Relaxed structures from a DFT study of one He atom in amorphous Hf2Si2O5N2

They can include metastable forms, forms that only their symmetry keeps from distorting, and reference structures, such as a clean host or a free molecule. Many lattices were held, and may come from another functional. Learned potentials proposed many of the starting structures, and made any amorphous part.

A cell of the film with one added He (1 He, 20 Hf, 20 N, 50 O and 20 Si atoms), relaxed in r2SCAN+rVV10:
111
Lattice="10.8604 -0.0117 -0.0561 -0.0153 11.3344 -0.1012 -0.0542 -0.1021 10.9051" pbc="T T T"
Hf 2.614 6.997 -0.048
Hf 5.582 2.918 0.092
O 7.494 9.782 0.13
Si 5.965 10.595 0.124
O 3.45 3.325 0.241
N 9.365 4.767 0.186
O 7.515 6.948 0.509
Hf 9.396 10.987 0.483
O 0.994 5.913 0.659
Hf 10.482 3.181 0.87
Si 0.031 7.223 0.988
Hf 5.549 6.013 1.088
Si 8.576 5.805 1.212
O 1.218 8.276 1.447
O 9.94 1.278 1.494
O 7.135 2.675 1.463
O 1.371 2.473 1.749
N 5.719 10.424 1.791
O 4.389 1.341 1.9
O 3.593 6.524 1.872
N 5.08 4.158 2.027
N 9.679 6.854 2.061
O 9.117 9.869 2.13
Hf 3.259 2.987 2.264
O 7.478 5.148 2.252
Hf 7.2 9.164 2.258
Si 6.615 3.727 2.562
O 3.189 10.243 2.582
Si 4.463 11.238 2.568
O 10.207 3.682 2.806
O 6.195 7.428 2.849
He 7.676 1.019 2.976
O 0.588 10.725 3.123
Hf 1.748 9.058 3.238
Hf 0.607 1.358 3.34
O 2.657 4.518 3.405
Si 3.135 6.032 3.393
Si 9.809 7.183 3.737
O 2.623 1.536 3.872
O 1.966 7.047 3.885
O 7.277 10.229 3.94
O 8.304 7.89 4.069
O 6.596 3.458 4.162
Hf 9.505 10.199 4.152
O 4.785 0.255 4.307
Si 10.297 4.191 4.344
N 10.767 8.482 4.286
Si 6.833 7.19 4.357
N 9.921 0.888 4.536
O 4.345 6.336 4.473
N 10.279 5.842 4.636
O 0.752 3.27 4.912
O 7.268 5.781 4.932
O 3.454 8.828 5.07
Si 3.532 1.073 5.26
N 9.019 3.516 5.258
Si 7.455 4.227 5.338
O 5.956 8.049 5.443
Si 8.99 1.823 5.532
O 7.429 1.384 5.556
Si 4.381 7.528 5.605
Hf 6.452 11.068 5.712
O 2.494 11.213 5.712
O 3.283 2.702 5.899
Hf 0.836 6.945 5.873
O 8.544 10.211 5.983
Si 1.842 3.569 6.136
N 2.032 5.252 6.286
Si 2.778 9.711 6.385
O 4.829 1.058 6.486
N 1.447 8.732 6.777
N 6.926 4.037 6.918
O 9.585 1.486 7.118
N 3.981 7.013 7.154
Hf 5.238 2.886 7.371
N 4.059 9.877 7.468
N 1.253 2.911 7.608
Si 3.04 5.694 7.605
O -0.027 6.713 7.77
Hf 8.922 10.76 7.789
N 6.9 0.046 7.907
O 3.967 4.344 7.896
Si 10.597 2.437 8.062
O 0.212 10.659 8.146
O 9.572 3.713 8.353
Si 7.87 4.07 8.359
O 9.166 8.95 8.529
O 6.503 8.065 8.569
Hf 0.448 8.543 8.608
O 8.23 5.64 8.791
Hf 4.59 8.286 8.811
Hf 4.3 0.036 8.946
O 4.329 2.189 9.015
N 6.999 2.761 9.101
N 2.22 5.589 9.173
Si 7.146 1.063 9.266
Hf 2.559 3.463 9.358
Si 0.829 0.146 9.523
O 2.384 0.464 9.498
O -0.046 1.537 9.483
Hf 10.668 5.396 9.51
Hf 8.071 7.504 9.511
O 2.221 8.365 9.592
O 8.604 0.455 9.809
N 4.685 9.854 10.108
O 0.751 3.679 10.258
N 10.219 7.376 10.275
N 6 0.726 10.46
O 5.861 4.713 10.495
O 4.522 6.997 10.502
O 0.246 10.536 10.638

A cell of the film with one added He (1 He, 20 Hf, 20 N, 50 O and 20 Si atoms), relaxed in r2SCAN+rVV10:
111
Lattice="10.8604 -0.0117 -0.0561 -0.0153 11.3344 -0.1012 -0.0542 -0.1021 10.9051" pbc="T T T"
Hf 2.618 6.992 -0.055
Hf 5.588 2.886 0.113
O 7.49 9.771 0.13
Si 5.959 10.579 0.122
O 3.461 3.329 0.247
N 9.369 4.763 0.186
O 7.514 6.932 0.504
Hf 9.392 10.997 0.485
O 0.994 5.919 0.657
Hf 10.489 3.184 0.872
Si 0.03 7.229 0.985
Hf 5.557 5.991 1.086
Si 8.581 5.799 1.212
O 1.215 8.283 1.443
O 9.948 1.283 1.498
O 7.14 2.599 1.509
O 1.377 2.49 1.758
N 5.712 10.414 1.788
O 4.388 1.337 1.888
O 3.593 6.507 1.853
N 5.104 4.135 2.039
N 9.677 6.857 2.06
O 9.136 9.853 2.113
O 7.49 5.124 2.246
Hf 3.269 2.988 2.271
Hf 7.209 9.171 2.253
Si 6.64 3.696 2.574
O 3.181 10.246 2.572
Si 4.459 11.235 2.563
O 10.205 3.687 2.81
O 6.208 7.428 2.833
O 0.588 10.742 3.128
Hf 1.739 9.066 3.234
Hf 0.611 1.378 3.343
O 2.692 4.522 3.425
Si 3.131 6.047 3.379
Si 9.804 7.196 3.736
O 2.632 1.539 3.866
O 1.951 7.048 3.868
O 7.31 10.296 3.899
O 8.294 7.904 4.067
Hf 9.508 10.223 4.136
O 6.64 3.457 4.173
O 4.778 0.245 4.304
Si 10.299 4.201 4.346
N 10.763 8.493 4.285
O 4.345 6.409 4.43
Si 6.823 7.201 4.351
N 9.914 0.91 4.526
N 10.271 5.853 4.635
O 0.753 3.273 4.907
O 7.241 5.794 4.95
O 3.429 8.848 5.066
Si 3.524 1.071 5.266
N 9.037 3.535 5.284
Si 7.472 4.242 5.356
He 4.776 4.402 5.448
O 5.949 8.092 5.421
Si 8.992 1.837 5.536
O 7.432 1.402 5.558
Si 4.374 7.563 5.593
Hf 6.459 11.084 5.689
O 2.48 11.219 5.718
O 3.236 2.663 5.93
Hf 0.836 6.943 5.871
O 8.541 10.217 5.966
Si 1.825 3.56 6.149
N 2.037 5.245 6.283
Si 2.758 9.718 6.389
O 4.838 1.066 6.472
N 1.433 8.731 6.777
N 6.941 4.033 6.933
O 9.584 1.484 7.121
N 3.984 7.009 7.134
Hf 5.251 2.88 7.389
N 4.04 9.873 7.471
N 1.233 2.924 7.625
Si 3.044 5.689 7.6
O -0.024 6.704 7.768
Hf 8.917 10.751 7.777
N 6.896 0.041 7.894
O 3.971 4.339 7.906
Si 10.586 2.433 8.077
O 0.206 10.658 8.151
O 9.564 3.705 8.376
Si 7.869 4.063 8.377
O 9.161 8.939 8.514
O 6.5 8.061 8.564
Hf 0.442 8.538 8.609
O 8.227 5.636 8.801
Hf 4.588 8.275 8.805
Hf 4.289 0.025 8.953
O 4.327 2.175 9.022
N 6.993 2.748 9.109
N 2.223 5.586 9.168
Si 7.141 1.047 9.259
O 10.807 1.524 9.442
Hf 2.564 3.46 9.363
Si 0.821 0.142 9.531
O 2.376 0.461 9.507
Hf 10.672 5.393 9.51
Hf 8.069 7.501 9.512
O 2.218 8.36 9.587
O 8.599 0.441 9.799
N 4.679 9.838 10.107
O 0.76 3.68 10.267
N 10.215 7.373 10.272
N 5.998 0.707 10.455
O 5.875 4.68 10.508
O 4.529 6.974 10.488
O 0.238 10.531 10.644

A cell of the film with one added He (1 He, 20 Hf, 20 N, 50 O and 20 Si atoms), relaxed in r2SCAN+rVV10:
111
Lattice="10.8604 -0.0117 -0.0561 -0.0153 11.3344 -0.1012 -0.0542 -0.1021 10.9051" pbc="T T T"
Hf 2.614 6.971 -0.032
Hf 5.576 2.85 0.112
O 7.483 9.723 0.12
Si 5.965 10.532 0.13
O 3.462 3.362 0.245
N 9.352 4.756 0.164
O 7.499 6.916 0.503
Hf 9.284 11.044 0.532
O 0.983 5.897 0.655
Hf 10.48 3.197 0.877
Si 0.017 7.211 0.969
Hf 5.558 5.962 1.083
Si 8.569 5.782 1.202
O 1.215 8.252 1.436
O 9.927 1.315 1.529
O 7.118 2.554 1.515
O 1.374 2.497 1.741
O 4.363 1.317 1.809
N 5.774 10.436 1.804
O 3.616 6.509 1.882
N 5.099 4.112 2.039
N 9.667 6.843 2.046
O 9.118 9.838 2.122
O 7.487 5.088 2.234
Hf 3.264 2.988 2.263
Hf 7.212 9.129 2.272
O 3.221 10.215 2.55
Si 4.478 11.236 2.522
Si 6.63 3.667 2.573
O 10.204 3.712 2.805
O 6.212 7.39 2.863
O 0.605 10.731 3.08
Hf 1.753 9.062 3.205
Hf 0.624 1.36 3.315
O 2.668 4.522 3.405
Si 3.164 6.03 3.408
Si 9.82 7.182 3.721
O 2.653 1.549 3.834
O 2.014 7.069 3.901
O 7.324 10.244 3.923
O 8.314 7.878 4.069
Hf 9.537 10.206 4.131
O 4.813 0.273 4.239
O 6.603 3.434 4.175
N 10.785 8.481 4.246
Si 10.305 4.197 4.347
Si 6.859 7.154 4.368
N 9.962 0.894 4.524
O 4.374 6.308 4.496
N 10.297 5.849 4.625
O 0.759 3.272 4.907
O 7.306 5.748 4.939
O 3.538 8.814 5.136
Si 3.557 1.049 5.208
N 9.04 3.52 5.277
Si 7.46 4.194 5.354
O 7.478 1.393 5.502
Si 9.036 1.824 5.526
O 6.001 8.004 5.472
Si 4.425 7.493 5.635
O 2.532 11.14 5.581
Hf 6.496 11.1 5.664
O 3.239 2.649 5.926
Hf 0.857 6.929 5.854
O 8.618 10.213 5.958
Si 1.827 3.558 6.152
N 2.058 5.241 6.284
O 4.863 1.055 6.4
Si 2.774 9.693 6.387
N 1.422 8.726 6.748
N 6.898 3.986 6.92
O 9.609 1.47 7.114
N 4.001 6.997 7.184
Hf 5.211 2.829 7.385
He 2.522 0.928 7.609
N 1.204 2.954 7.635
Si 3.052 5.675 7.615
N 3.914 9.925 7.607
N 6.959 0.028 7.831
O -0.017 6.677 7.752
Hf 8.954 10.743 7.774
O 3.967 4.315 7.912
Si 10.566 2.436 8.095
O 0.266 10.653 8.232
O 9.517 3.692 8.378
Si 7.818 4.045 8.376
O 9.172 8.91 8.478
O 6.481 8.12 8.602
Hf 0.445 8.512 8.592
O 8.16 5.629 8.782
Hf 4.562 8.28 8.843
O 4.257 2.123 9.019
N 6.941 2.714 9.1
Hf 4.109 -0.006 9.164
Si 7.104 1.007 9.215
N 2.215 5.582 9.173
Hf 2.548 3.474 9.378
O 10.752 1.522 9.467
Hf 10.664 5.382 9.489
Hf 8.057 7.499 9.5
O 2.196 8.337 9.61
Si 0.745 0.134 9.668
O 8.556 0.428 9.796
O 2.283 0.464 9.871
N 4.616 9.777 10.23
O 0.74 3.672 10.255
N 10.206 7.349 10.254
N 5.96 0.647 10.413
O 5.887 4.641 10.516
O 4.518 6.922 10.48
O 0.1 10.505 10.724

A cell of the film with one added He (1 He, 20 Hf, 20 N, 50 O and 20 Si atoms), relaxed in r2SCAN+rVV10:
111
Lattice="10.8604 -0.0117 -0.0561 -0.0153 11.3344 -0.1012 -0.0542 -0.1021 10.9051" pbc="T T T"
Hf 2.62 6.982 -0.074
Hf 5.59 2.89 0.085
O 7.495 9.768 0.085
Si 5.961 10.585 0.083
O 3.454 3.287 0.214
N 9.365 4.753 0.162
Hf 9.42 10.953 0.41
O 7.518 6.931 0.493
O 0.992 5.908 0.629
Hf 10.487 3.171 0.844
He 2.229 0.19 0.906
Si 0.032 7.219 0.967
Hf 5.554 5.991 1.067
Si 8.578 5.786 1.196
O 9.986 1.24 1.422
O 1.218 8.272 1.428
O 7.127 2.594 1.511
N 5.717 10.404 1.747
O 1.369 2.508 1.751
O 3.594 6.496 1.846
O 4.387 1.319 1.891
N 5.088 4.131 1.997
N 9.682 6.839 2.041
O 9.145 9.845 2.068
Hf 3.269 2.974 2.249
O 7.479 5.116 2.229
Hf 7.215 9.161 2.208
Si 6.613 3.695 2.563
O 3.219 10.199 2.598
Si 4.477 11.213 2.553
O 10.184 3.67 2.779
O 6.201 7.427 2.81
O 0.598 10.726 3.105
Hf 1.749 9.044 3.228
Hf 0.603 1.364 3.316
O 2.683 4.5 3.406
Si 3.138 6.02 3.373
Si 9.807 7.184 3.716
O 2.619 1.518 3.85
O 1.958 7.027 3.855
O 7.302 10.282 3.857
O 8.299 7.91 4.029
Hf 9.5 10.207 4.099
O 6.558 3.485 4.172
O 4.791 0.241 4.291
Si 10.283 4.19 4.314
Si 6.83 7.203 4.322
N 10.764 8.482 4.271
O 4.355 6.339 4.441
N 9.888 0.899 4.477
N 10.27 5.84 4.615
O 0.742 3.268 4.879
O 7.272 5.805 4.918
O 3.435 8.807 5.036
Si 3.525 1.061 5.24
N 9 3.524 5.227
Si 7.445 4.249 5.328
O 5.95 8.077 5.396
O 7.402 1.391 5.518
Si 8.961 1.828 5.485
Si 4.383 7.527 5.577
Hf 6.443 11.061 5.662
O 2.492 11.198 5.693
O 3.277 2.694 5.867
Hf 0.83 6.94 5.858
O 8.514 10.205 5.929
Si 1.84 3.568 6.1
N 2.032 5.252 6.258
Si 2.785 9.694 6.358
O 4.815 1.046 6.467
N 1.466 8.708 6.771
N 6.923 4.052 6.907
O 9.566 1.492 7.066
N 4 6.992 7.125
Hf 5.244 2.879 7.345
N 4.096 9.846 7.406
N 1.246 2.916 7.57
Si 3.045 5.683 7.576
Hf 8.903 10.748 7.735
O -0.029 6.712 7.758
N 6.879 0.049 7.87
O 3.965 4.328 7.865
Si 10.587 2.436 8.008
O 0.184 10.655 8.011
O 9.57 3.712 8.323
Si 7.87 4.071 8.344
O 6.505 8.049 8.544
O 9.157 8.949 8.502
Hf 0.443 8.549 8.595
O 8.239 5.638 8.781
Hf 4.593 8.269 8.781
Hf 4.332 0.023 8.867
O 4.336 2.177 8.985
N 7.007 2.756 9.081
N 2.228 5.573 9.148
Si 7.149 1.058 9.233
O 2.381 0.419 9.338
Hf 2.561 3.447 9.328
Si 0.823 0.125 9.387
O -0.04 1.518 9.413
Hf 10.665 5.389 9.489
Hf 8.072 7.503 9.498
O 2.226 8.347 9.566
O 8.607 0.441 9.76
N 4.684 9.854 10.057
O 0.752 3.662 10.232
N 10.214 7.374 10.257
N 6.01 0.717 10.43
O 5.872 4.685 10.482
O 4.531 6.984 10.482
O 0.23 10.468 10.473

A cell of the film with one added He (1 He, 20 Hf, 20 N, 50 O and 20 Si atoms), relaxed in r2SCAN+rVV10:
111
Lattice="11.4538 0.45 -0.1206 0.4542 11.0337 -0.2322 -0.1188 -0.2239 11.1051" pbc="T T T"
O 1.944 6.814 -0.15
O 10.377 7.396 -0.236
O 4.318 9.955 -0.194
N 7.45 10.054 -0.13
Hf 5.362 0.28 -0.041
Si 10.396 0.794 -0.007
N 7.73 6.607 -0.02
N 4.575 7.024 0.174
Si 7.653 4.918 0.456
Hf 3.093 8.387 0.652
O 9.496 1.875 0.824
Hf 10.85 3.924 0.812
Si 6.157 6.855 0.792
Hf 2.295 0.935 0.855
O 0.68 8.614 1
O 0.251 0.21 1.086
O 4.208 1.376 1.293
O 2.977 4.321 1.326
O 8.838 4.321 1.403
N 6.287 5.242 1.439
O 11.578 5.566 1.396
Si 7.331 9.496 1.468
Hf 11.247 7.45 1.833
O 6.54 8.113 1.761
N 2.774 10.258 1.85
O 6.238 10.658 1.874
O 6.667 2.593 2.122
O 8.755 9.524 2.181
O 1.789 2.233 2.568
Hf 0.761 9.985 2.585
Hf 8.618 2.327 2.652
Si 2.813 3.573 2.729
O 1.65 7.051 2.748
O 10.548 3.524 2.944
O 4.133 8.424 2.993
Hf 5.5 1.244 3.203
Hf 6.045 4.325 3.213
O 4.308 3.101 3.26
O 10.961 9.097 3.274
Si 3.573 9.972 3.294
N 10.47 0.87 3.583
O 7.63 0.85 3.702
O 10.846 6.493 3.819
O 5.012 5.91 3.856
Hf 9.377 10.287 3.949
N 8.015 3.861 4.065
N 2.121 4.401 4.068
Hf 0.264 1.921 4.162
N 4.095 0.103 4.295
Si 4.505 7.384 4.274
Hf 9.768 4.882 4.397
N 2.162 9.982 4.392
Hf 1.403 6.325 4.523
O 8.173 8.982 4.802
O 5.682 8.137 5.038
O 5.958 2.64 5.137
N 3.084 7.396 5.204
O 1.965 2.2 5.592
N 10.647 3.365 5.556
Si 2.432 3.817 5.617
Si 2.302 8.816 5.712
Si 6.969 8.679 5.814
Hf 2.979 0.393 5.944
O 0.821 8.04 5.984
O 10.321 10.222 5.973
Hf 7.91 3.068 6.137
O 8.698 5.326 6.088
O 3.903 3.896 6.268
O 8.037 1.13 6.525
Si 5.077 2.837 6.51
O 1.629 5.002 6.458
O 6.526 10.055 6.513
O 9.995 7.539 6.673
Si 10.907 8.865 6.716
O 4.429 1.392 6.946
O 7.397 7.51 6.874
N 2.928 9.819 6.923
Si 8.716 6.606 7.128
Si 10.818 3.466 7.254
N 6.298 3.104 7.65
O 11.196 4.928 7.796
Hf 6.289 0.533 7.935
Hf 9.552 0.531 7.874
N 9.261 3.069 7.867
O 0.552 2.05 8.005
Si 1.16 5.232 8.081
He 4.679 7.24 8.057
O 11.096 9.539 8.189
O 0.797 6.752 8.416
N 8.782 5.873 8.658
N 8.463 10.959 8.679
O 5.385 10.515 8.835
Hf 3.422 9.974 8.938
Si 8.879 4.191 9.129
O 2.22 4.593 9.071
O 8.728 8.344 9.267
Si 6.035 3.241 9.404
N 10.72 1.064 9.56
Si 0.729 1.465 9.561
N 2.2 0.658 9.802
O 5.843 1.649 9.819
O 4.771 4.092 9.865
Si 8.603 9.826 9.912
Si 8.822 6.908 10.036
Hf 0.343 7.88 10.005
O 2.082 8.877 9.965
N 7.492 3.795 10.076
O 10.088 4.248 10.189
O 10.056 10.1 10.703
Hf 3.264 5.104 10.762
O 0.833 2.328 11.002

A cell of the film with one added He (1 He, 20 Hf, 20 N, 50 O and 20 Si atoms), relaxed in r2SCAN+rVV10:
111
Lattice="11.4538 0.45 -0.1206 0.4542 11.0337 -0.2322 -0.1188 -0.2239 11.1051" pbc="T T T"
O 10.38 7.394 -0.234
O 4.314 9.961 -0.189
O 1.94 6.812 -0.147
N 7.455 10.066 -0.124
Hf 5.361 0.285 -0.038
Si 10.398 0.794 -0.007
N 7.73 6.606 -0.021
N 4.571 7.022 0.154
Si 7.651 4.918 0.453
Hf 3.093 8.387 0.652
O 9.499 1.878 0.821
Hf 10.847 3.921 0.81
Si 6.15 6.852 0.776
Hf 2.296 0.932 0.855
O 0.686 8.613 1.001
O 0.252 0.209 1.086
O 4.206 1.379 1.294
O 2.978 4.321 1.326
O 8.834 4.323 1.404
N 6.28 5.241 1.43
O 11.582 5.56 1.395
Si 7.322 9.496 1.469
O 6.519 8.117 1.74
Hf 11.264 7.445 1.833
N 2.773 10.258 1.853
O 6.232 10.658 1.877
O 6.666 2.589 2.117
O 8.736 9.507 2.202
O 1.789 2.232 2.568
Hf 0.762 9.985 2.587
Hf 8.616 2.328 2.651
Si 2.814 3.571 2.727
O 1.662 7.048 2.749
O 10.546 3.525 2.942
O 4.132 8.422 2.991
Hf 5.5 1.242 3.206
Hf 6.042 4.321 3.205
O 4.309 3.099 3.259
O 10.959 9.094 3.268
Si 3.573 9.97 3.295
He 8.114 6.79 3.416
N 10.47 0.87 3.582
O 7.629 0.85 3.698
O 5.009 5.904 3.848
O 10.865 6.486 3.823
Hf 9.38 10.294 3.952
N 8.014 3.852 4.065
N 2.123 4.396 4.069
Hf 0.264 1.924 4.161
N 4.095 0.101 4.297
Si 4.511 7.382 4.269
Hf 9.765 4.884 4.394
N 2.163 9.978 4.394
Hf 1.414 6.321 4.526
O 8.181 9.023 4.847
O 5.71 8.126 5.009
O 5.956 2.632 5.136
N 3.097 7.396 5.209
O 1.965 2.197 5.593
N 10.645 3.368 5.553
Si 2.433 3.813 5.617
Si 2.307 8.813 5.715
Si 6.961 8.689 5.827
Hf 2.982 0.39 5.948
O 0.828 8.033 5.987
O 10.343 10.232 5.972
Hf 7.909 3.063 6.133
O 8.693 5.334 6.082
O 3.904 3.896 6.268
O 8.033 1.124 6.524
Si 5.076 2.836 6.51
O 1.631 5 6.458
O 6.48 10.054 6.521
O 9.99 7.546 6.67
Si 10.912 8.867 6.715
O 7.391 7.517 6.884
N 2.931 9.816 6.927
O 4.425 1.394 6.952
Si 8.713 6.611 7.127
Si 10.816 3.467 7.251
N 6.299 3.104 7.648
O 11.193 4.93 7.792
Hf 6.287 0.534 7.938
Hf 9.552 0.53 7.872
N 9.26 3.069 7.864
O 0.55 2.051 8.004
Si 1.158 5.231 8.08
O 11.095 9.535 8.191
O 0.796 6.75 8.417
N 8.783 5.875 8.656
N 8.463 10.954 8.674
O 5.385 10.516 8.844
Hf 3.423 9.975 8.942
Si 8.878 4.192 9.126
O 2.213 4.588 9.071
O 8.727 8.344 9.272
Si 6.035 3.242 9.4
N 10.719 1.063 9.559
Si 0.728 1.466 9.56
N 2.2 0.659 9.801
O 5.845 1.65 9.817
O 4.767 4.089 9.861
Si 8.604 9.827 9.914
Si 8.825 6.907 10.037
Hf 0.343 7.879 10.005
O 2.082 8.876 9.966
N 7.491 3.797 10.073
O 10.086 4.247 10.187
O 10.057 10.1 10.705
Hf 3.26 5.101 10.758
O 0.831 2.327 11.002

A cell of the film with one added He (1 He, 20 Hf, 20 N, 50 O and 20 Si atoms), relaxed in r2SCAN+rVV10:
111
Lattice="11.4538 0.45 -0.1206 0.4542 11.0337 -0.2322 -0.1188 -0.2239 11.1051" pbc="T T T"
O 10.376 7.389 -0.228
O 4.318 9.949 -0.198
Hf 5.356 0.277 -0.052
O 1.934 6.816 -0.131
N 7.442 10.044 -0.143
Si 10.383 0.791 0.002
N 7.728 6.606 -0.022
N 4.576 7.028 0.177
Si 7.653 4.917 0.459
Hf 3.089 8.385 0.655
O 9.482 1.871 0.831
Hf 10.85 3.922 0.817
Si 6.158 6.855 0.793
Hf 2.289 0.93 0.86
O 0.67 8.619 1.003
O 0.239 0.213 1.094
O 4.206 1.377 1.283
O 2.974 4.32 1.331
O 8.841 4.324 1.404
N 6.289 5.244 1.444
O 11.584 5.56 1.402
Si 7.329 9.497 1.459
Hf 11.254 7.446 1.832
O 6.541 8.114 1.762
N 2.767 10.251 1.847
O 6.239 10.662 1.86
O 6.669 2.597 2.124
O 8.751 9.537 2.174
O 1.788 2.23 2.575
Hf 0.754 9.984 2.589
Hf 8.618 2.326 2.659
Si 2.811 3.571 2.732
O 1.653 7.055 2.751
O 10.552 3.519 2.948
O 4.131 8.418 2.992
Hf 5.499 1.244 3.191
Hf 6.048 4.324 3.22
O 4.306 3.098 3.26
O 10.954 9.094 3.273
Si 3.571 9.966 3.287
N 10.464 0.867 3.589
O 7.622 0.849 3.704
O 10.851 6.494 3.821
O 5.01 5.907 3.861
Hf 9.37 10.284 3.949
N 8.026 3.868 4.062
N 2.119 4.399 4.073
Hf 0.264 1.914 4.168
N 4.097 0.097 4.278
Si 4.504 7.382 4.276
Hf 9.778 4.881 4.398
N 2.162 9.982 4.389
Hf 1.405 6.325 4.525
O 8.175 8.967 4.797
O 5.682 8.137 5.036
O 5.975 2.68 5.116
N 3.084 7.398 5.207
O 1.968 2.197 5.601
N 10.65 3.36 5.561
Si 2.431 3.816 5.621
Si 2.301 8.818 5.712
Si 6.973 8.667 5.813
Hf 2.987 0.389 5.932
O 0.819 8.044 5.985
O 10.314 10.222 5.973
Hf 7.919 3.077 6.137
O 8.707 5.321 6.091
O 3.902 3.888 6.271
O 8.03 1.136 6.525
Si 5.093 2.844 6.49
O 1.632 5.005 6.465
O 6.541 10.041 6.518
O 9.992 7.54 6.673
Si 10.904 8.868 6.718
O 4.483 1.369 6.874
O 7.395 7.497 6.874
N 2.931 9.822 6.92
Si 8.719 6.602 7.131
Si 10.821 3.463 7.26
N 6.297 3.116 7.646
O 11.198 4.926 7.798
Hf 6.288 0.531 7.927
Hf 9.546 0.534 7.873
N 9.264 3.066 7.87
O 0.552 2.045 8.017
Si 1.152 5.248 8.084
O 11.094 9.55 8.188
O 0.772 6.764 8.415
He 3.229 2.571 8.529
N 8.786 5.868 8.66
N 8.46 10.958 8.677
O 5.37 10.524 8.823
Hf 3.413 9.961 8.94
Si 8.882 4.186 9.134
O 2.211 4.639 9.088
O 8.741 8.339 9.264
Si 6.035 3.248 9.401
N 10.699 1.066 9.569
Si 0.712 1.453 9.573
N 2.167 0.623 9.821
O 5.83 1.654 9.807
O 4.78 4.108 9.878
Si 8.6 9.821 9.906
Si 8.824 6.904 10.038
Hf 0.33 7.887 10.01
O 2.08 8.858 9.963
N 7.494 3.791 10.079
O 10.093 4.244 10.191
O 10.049 10.094 10.705
Hf 3.265 5.113 10.772
O 0.833 2.326 11.005

A cell of the film with one added He (1 He, 20 Hf, 20 N, 50 O and 20 Si atoms), relaxed in r2SCAN+rVV10:
111
Lattice="11.4538 0.45 -0.1206 0.4542 11.0337 -0.2322 -0.1188 -0.2239 11.1051" pbc="T T T"
O 10.383 7.375 -0.221
O 4.326 9.93 -0.186
O 1.949 6.8 -0.139
N 7.456 10.021 -0.118
Hf 5.371 0.252 -0.028
Si 10.413 0.778 0
N 7.737 6.586 0.002
N 4.58 7 0.184
Si 7.657 4.896 0.477
Hf 3.1 8.367 0.661
O 9.514 1.858 0.837
Hf 10.852 3.91 0.831
Si 6.16 6.831 0.808
Hf 2.305 0.913 0.874
O 0.683 8.593 1.019
O 0.264 0.184 1.097
O 4.221 1.348 1.31
O 2.981 4.299 1.344
O 8.842 4.299 1.423
O 11.582 5.551 1.413
N 6.29 5.219 1.458
Si 7.341 9.464 1.48
O 6.54 8.088 1.779
Hf 11.245 7.434 1.85
N 2.786 10.231 1.864
O 6.253 10.632 1.885
O 6.681 2.568 2.139
O 8.77 9.488 2.183
O 1.803 2.206 2.59
Hf 0.771 9.966 2.603
Hf 8.633 2.301 2.671
Si 2.823 3.549 2.747
O 1.649 7.025 2.765
O 10.557 3.509 2.963
O 4.14 8.387 3.01
Hf 5.511 1.218 3.21
Hf 6.058 4.298 3.233
O 4.319 3.078 3.274
O 10.97 9.079 3.294
Si 3.586 9.938 3.306
N 10.48 0.851 3.601
O 7.639 0.819 3.713
O 10.844 6.474 3.837
O 5.031 5.883 3.885
Hf 9.376 10.252 3.961
N 8.029 3.83 4.083
N 2.126 4.372 4.087
N 4.569 11.102 4.069
Hf 0.274 1.908 4.178
Si 4.508 7.353 4.297
Hf 9.774 4.862 4.42
N 2.18 9.949 4.404
Hf 1.403 6.296 4.537
O 8.154 8.938 4.781
O 5.663 8.122 5.077
O 5.968 2.627 5.154
N 3.083 7.357 5.221
O 1.981 2.168 5.61
N 10.667 3.357 5.581
Si 2.438 3.79 5.638
Si 2.315 8.785 5.727
Si 6.97 8.658 5.822
Hf 3.008 0.36 5.951
O 0.821 8.029 5.996
O 10.271 10.167 5.989
O 8.687 5.3 6.106
Hf 7.918 3.053 6.159
O 3.909 3.875 6.288
He 0.236 0.293 6.412
O 8.046 1.115 6.547
Si 5.085 2.82 6.527
O 1.633 4.975 6.477
O 6.552 10.043 6.518
O 10.002 7.497 6.69
Si 10.901 8.832 6.729
O 7.404 7.496 6.889
N 2.953 9.787 6.934
O 4.442 1.371 6.957
Si 8.714 6.58 7.146
Si 10.825 3.477 7.283
N 6.304 3.083 7.671
O 11.178 4.955 7.801
Hf 9.545 0.498 7.893
N 9.27 3.057 7.886
Hf 6.292 0.516 7.951
O 0.581 2.111 8.062
Si 1.16 5.225 8.096
O 11.096 9.524 8.194
O 0.816 6.751 8.426
N 8.772 5.851 8.677
N 8.462 10.943 8.704
O 5.391 10.493 8.844
Hf 3.425 9.961 8.952
O 2.209 4.578 9.093
Si 8.879 4.171 9.15
O 8.743 8.323 9.28
Si 6.037 3.219 9.424
N 10.738 1.048 9.564
Si 0.742 1.468 9.585
N 2.209 0.649 9.819
O 5.846 1.626 9.839
O 4.769 4.067 9.883
Si 8.611 9.803 9.93
Hf 0.347 7.865 10.021
O 2.08 8.87 9.982
N 7.494 3.772 10.098
Si 8.826 6.887 10.053
O 10.093 4.231 10.205
O 10.068 10.084 10.711
Hf 3.264 5.082 10.777
O 0.839 2.309 11.037
